Computed values

1. PdCu2Sn (P-6m2): GGA-PBEsol ΔE_f 0.1 eV atom⁻¹